Calculated properties

MgZrPdCu (space group F-43m) was studied in PET-OMat-S (machine-learned potential), where its lowest optical phonon at the zone centre (negative if imaginary) equals 84.44 cm⁻¹.

Ni6Ge2Si (space group P-62m) was studied in PBEsol, where its lowest optical phonon at the zone centre (negative if imaginary) equals 115.6 cm⁻¹.

Within PBEsol, SrHOI (space group P63mc) is found to have a lowest optical phonon at the zone centre (negative if imaginary) of 26.34 cm⁻¹.

Within PBEsol, CoPt5 (space group P-62m) is found to have a lowest optical phonon at the zone centre (negative if imaginary) of 75.62 cm⁻¹.

Within PBEsol, EuGa (space group C2/m) is found to have a lowest optical phonon at the zone centre (negative if imaginary) of 40.45 cm⁻¹.

Within PBEsol, PdCrO4 (space group I41md) is found to have a lowest optical phonon at the zone centre (negative if imaginary) of 65.31 cm⁻¹.

CaLa2Te3 (space group P-3m1) was studied in PBEsol, where its lowest optical phonon at the zone centre (negative if imaginary) equals 73.54 cm⁻¹.

Ti4RhAg (space group P4/mmm) was studied in PBEsol, where its lowest optical phonon at the zone centre (negative if imaginary) equals 92.82 cm⁻¹.